Simulation summary

dissociative ionization of gas-phase SO(OH)2 by electron impact to give S(OH)2⁺ + O + 2e⁻, parent molecule: sulfurous acid | CCSD(T)//ωB97X-D3(BJ) (remark: not checked against measurements) | thermochemical threshold energy at 0 K: 13.77 eV
breaking of the Ge-H bond by aqueous HF2⁻ in germanium modeled as the cluster Ge(GeH3)2(OH)-H, 3 further explicit waters, etchant at 1 mol/L, associative path | r2SCAN-D4/SMD//B3LYP-D4 (remark: this method missed its lab check) | Gibbs energy of the reactant complex relative to the separated reactants (25 °C): 18.5 kJ/mol | Gibbs energy of the intermediate relative to the separated reactants (adduct, 25 °C): 35.4 kJ/mol | Gibbs energy of the second transition state relative to the separated reactants (Ge-H breaks and H transfer, 25 °C): 99.2 kJ/mol | Gibbs energy of the product complex relative to the separated reactants (25 °C): -4.1 kJ/mol
amorphous Al2O3 with 7.2 OH per nm², MoCl5 adsorbed on a full inhibitor layer of hexanethiol (bound by HexSH + OH* → C6H13S* + H2O; 4.5 per nm²), 1.11 nm² cell | r2SCAN+rVV10 (remark: not checked against measurements; one patch of a glass that a learned potential made; the adsorbed precursor has a lower state, perhaps behind a barrier; the slab has a lower form) | molecular adsorption energy (negative if bound): -0.55 eV
ZnO (zinc monoxide), hafnium substituting for zinc | HSE06 | distance from the Hf atom to its nearest neighbour, O (charge +2): 1.95 Å | displacement of the Hf atom from the lattice site (charge +2): 0.05 Å
bulk rock salt (Fm-3m) AlN | one-shot HSE06 on r2SCAN+rVV10 orbitals and geometries (remark: not checked against measurements) | energy relative to the bulk wurtzite (P63mc) phase: 314.4 meV per cation
CH2CHCH dissociation into C2H2 and CH2 on the Si-terminated (011) surface of MnP-type RhSi (lattice axes b < a < c) | rev-vdW-DF2 | C-C distance in the transition state (breaking bond): 2.23 Å | magnitude of the transition state's imaginary frequency (rigid slab): 320 cm-1 | net Bader charge on the adsorbate in the transition state: -1.59 e | zero-point correction to the forward barrier: -0.11 eV
amorphous InGaZnO_x (In/Ga/Zn molar ratio 1/3/6), In atom (bonded to 5 O; to 6 O without the defect; 2.82 Å from the defect) at an O vacancy (charge 0; the missing O was bonded to 1 In, 2 Ga and 1 Zn; nearest metals Ga at 1.6 Å, Ga at 1.7 Å, Zn at 1.8 Å, In at 2.8 Å and Ga at 3.2 Å) | r2SCAN (remark: not checked against measurements; a learned potential made the glass; with the core hole its sign may differ) | initial-state In 1s binding-energy shift (relative to its element's mean in the defect-free film): 0.30 eV | initial-state In 1s binding-energy shift (relative to the same atom without the defect): 0.09 eV
amorphous InGaZnO_x (In/Ga/Zn molar ratio 3/1/2), O atom (bonded to 2 In and 1 Zn; to 3 In and 1 Zn without the defect; 2.90 Å from the defect) at interstitial H (charge +1; as a hydroxyl; nearest metals In at 2.6 Å, In at 2.7 Å, In at 2.7 Å, Zn at 2.9 Å and Ga at 3.0 Å) | LAK on r2SCAN geometries (remark: such values missed their lab check; a learned potential made the glass; the structure isn't a minimum in HSE06) | quadrupole coupling C_Q of ¹⁷O: 4.09 MHz
wurtzite GaN with Mg on 8.33% of the cation sites and O on 8.33% of the anion sites, stress-free, one quasi-random Ga44Mg4N44O4 cell | PBEsol (remark: not checked against measurements) | longitudinal sound speed along c at open circuit: 7.81 km/s
HfO2:Lu (Pca2₁, 6.25% cation-site substitution, 1.56% of O sites vacant for charge balance), stress-free, one quasi-random Hf30Lu2O63 cell, uniform polarization reversal with the polar and spacer layers swapping roles | r2SCAN+rVV10 (remark: not checked against measurements) | energy of the reversed state relative to the start, with the dopants left in place: 13.4 meV per formula unit | spontaneous polarization (half the charge switched along c): 50.1 μC/cm²
one Sn atom on a substrate-free 1H-MoS2 single layer with an isolated S vacancy in the upper atomic plane of S, where it lands from above | r2SCAN+rVV10 (remark: this method missed its lab check) | height above the sheet's mid-plane: 2.35 Å
m-ZrO2 (space group P21/c) with substitutional Sc at 6.25% of cation sites and F at 3.12% of anion sites, stress-free, one quasi-random Zr30Sc2O62F2 cell | LDA | mean static permittivity (at fixed strain): 18.9 | lowest principal static permittivity (at fixed strain): 15.8 | middle principal static permittivity (at fixed strain): 19.8 | highest principal static permittivity (at fixed strain): 21.3
isolated neutral Zn–Ga diatomic system, lowest electronic state found, classical scattering by the repulsive part of the potential, by centre-of-mass energy | scalar-relativistic CCSD(T) (remark: not checked against measurements) | momentum-transfer cross section (at 100 eV): 3.62 Å²
amorphous Si3N4 with 4.3 NH2 and 4.3 NH per 100 Å² of surface, reaction C4H7O2* + H* → nPrCOOH at a full inhibitor layer of butanoic acid (bound by nPrCOOH + NH2* → C4H7O2* + NH3; 4.3 per nm²), 1.16 nm² cell | transition-state theory on r2SCAN+rVV10 (remark: this method missed its lab check on layers' densities and losses; a higher saddle may lie on the way; its edge-sharing tetrahedra may be unusually reactive; one patch of a glass that a learned potential made; the loss may only thin the layer; the slab has a lower form; with estimated vibrations) | log10 of the net rate per site in s⁻¹, ignoring competing reactions (150 °C): -33.3 | log10 of the net rate per site in s⁻¹, ignoring competing reactions (250 °C): -23.5 | log10 of the net rate per site in s⁻¹, ignoring competing reactions (350 °C): -16.9 | log10 of the net rate per site in s⁻¹, ignoring competing reactions (450 °C): -12.2
wurtzite Al0.75Sc0.25N alloyed with Mg and Hf at 4.17% and 4.17% of the cation sites, respectively, stress-free, one quasi-random Al32Sc12Hf2Mg2N48 cell | HSE06 | static permittivity perpendicular to c (at fixed strain): 9.12 | static permittivity along c (at fixed strain): 12.53
hfac ligand transfer from BH2OC(CF3)(CHC(CF3)(O))* to the Ir(211) surface to give BH2*, hfac: hexafluoroacetylacetonate | harmonic transition-state theory on r2SCAN+rVV10//rev-vdW-DF2 (remark: the same calculation in rev-vdW-DF2 missed its lab check on barriers; a lower path, on which other bonds change too, may exist; the barrier may be far too high, as the path may not begin at the reactant's lowest pose; further bonds break past the saddle) | log10 of the backward rate constant in s⁻¹ (300 °C, per site at unit coverages): 2.2 | log10 of the reaction probability per collision from the gas (300 °C): 0.0
Σ13 (31-40)[0001] symmetric tilt grain boundary in hcp Ti | r2SCAN + Landauer transport (remark: this method missed its lab check; a lower structure may exist) | specific resistance of one spin channel alone (spin up): 6.14 fΩ m² | specific resistance of one spin channel alone (spin down): 6.16 fΩ m²
cubic boron monoarsenide, phosphorus substituting for arsenic, neutral | r2SCAN | displacement of P from the lattice site: 0.00 Å
HBr/TiO2(110) (rutile, 3.5 molecules nm⁻² adsorbed on the clean surface), 1.15 nm² cell | r2SCAN+rVV10 (remark: sensitive to the slab's thickness) | mean Bader charge (added H bonded to 1 O): 0.62 e | mean H-O bond length (added H bonded to 1 O): 0.977 Å
amorphous InGaZnO4 with a low mass density of 4.75 g cm⁻³, Ga atom (neighbours O at 1.80, 1.85, 1.91 and 1.92 Å; nearest metal Zn at 2.81 Å; 4.33 Å from the defect) at an O vacancy (charge +1; the missing O was bonded to 3 In; nearest metals In at 2.0 Å, In at 2.3 Å, In at 2.4 Å, Ga at 3.3 Å and Ga at 3.7 Å) | r2SCAN (remark: not checked against measurements; a learned potential made the glass; this method's Ga and In couplings were 30 to 70% too small in two measured radicals; the isotropic part lacks core polarization; this form is never the stable one in HSE06) | isotropic ⁶⁹Ga hyperfine coupling: 91.0 MHz | principal ⁶⁹Ga hyperfine value (smallest in size): 85.0 MHz | principal ⁶⁹Ga hyperfine value (middle in size): 85.0 MHz | principal ⁶⁹Ga hyperfine value (largest in size): 104 MHz
As adatom on freestanding monolayer buckled arsenene | HSE06 (remark: depends on the cell's size; such values missed their lab check) | transition level above valence band (0/-1): 1.67 eV | transition level below conduction band (0/-1): 0.60 eV | transition level relative to the vacuum level (0/-1): -4.18 eV
the gas-phase ion-pair formation e⁻ + W(CO)2(PH3) → W(CO)2⁻ + PH3⁺ + e⁻ | r2SCAN-D4//ωB97X-D3(BJ) (remark: not checked against measurements) | thermochemical threshold energy at 0 K: 10.05 eV
the reaction MoCl5* + B* → MoCl4* + BCl* on Mo(321) | r2SCAN+rVV10//rev-vdW-DF2 (remark: this method puts whole depositions too far uphill) | reaction energy (each species adsorbed separately): -0.39 eV
dissociation of RuBr(CO)2⁻ into Ru(CO)2⁻ and Br in the gas phase | ωB97M-V//ωB97X-D3(BJ) (remark: not checked against measurements; unsure, as CCSD(T) disagrees) | dissociation energy at 0 K: 4.81 eV